Calculated properties

When Ca2HFBr2 (#115) is calculated with DFT (PBEsol) (remark: doubtful: it relaxed to a cell whose proportions differ from the given one's by over 8%), the mean electron mass is 0.58 m_e. When C14H26NiO6 (#2) is calculated with r2SCAN+rVV10 (remark: doubtful), the mean electron mass is 5.63 m_e. We ran mBJ on SrAu2SnSe4 (#23) (remark: doubtful) and found that its mean electron mass is 0.64 m_e. When SrPb2Te3 (#164) is calculated with DFT-LDA, the mean electron mass is 0.16 m_e. When C4H5N3Se (#2) (keeping the C4H5N3S lattice) is calculated with HSE03+SOC, the mean electron mass is 1.82 m_e. We ran DFT (PBEsol) on KInBa2Br6 (#146) and found that its mean electron mass is 1.31 m_e. When perovskite CdTiO3 (#62) (+1.6% strain along the [001] axis, no transverse cell relaxation) is calculated with DFT (r2SCAN), the mean electron mass is 0.88 m_e. We ran hybrid DFT (HSE06) on YPO4 (#180) and found that its mean electron mass is 0.61 m_e.